First-principles data

crystal; symmetry; system; method; remark; energy relative to the ferromagnetic start [meV per Mn atom]
K3MnCl5; I4/mcm, #140; spins alternating (101) planes; HISS; doubtful: it includes the strain energy of another functional's geometry; -0.86
Sc4Mn4PbSi3; I4mm, #107; spins alternating (101) planes; rMS-RPBEl; doubtful: it includes the strain energy of another functional's geometry; 235.9
MnO4; P2/m, #10; spins alternating (001) planes; LDA; doubtful: it includes the strain energy of another functional's geometry; -89.44
Mn3Se4; P63/m, #176; spins alternating (0001) planes; MS0; doubtful: it includes the strain energy of another functional's geometry; -26.05
Mn2Au10AlIn; I4/mmm, #139; no spin; LDA; doubtful: it includes the strain energy of another functional's geometry; 1451
HgMn3Se3Te; P3m1, #156; no spin; PBEsol+U; doubtful: it includes the strain energy of another functional's geometry; 4190
ScMn6Al2Ge4; P-6m2, #187; spins alternating (0001) planes; r2SCAN; doubtful: it includes the strain energy of another functional's geometry; 70.49
MnPt2Pd8; C2/m; no spin; N12; doubtful: it includes the strain energy of another functional's geometry; 1287